monoclinic HfO2 (P21/c), Y on Hf's site next to interstitial H, charge -1, spin 1/2, about C1 symmetry, nucleus: Hf with 7 O at 2.07 to 2.25 Å, 3.19 Å from the atom with the most spin by PBEsol on HSE06 geometries (remark: this charge is never the stable one) → integrated spin magnetization in the atom's Voronoi volume 0.142 electrons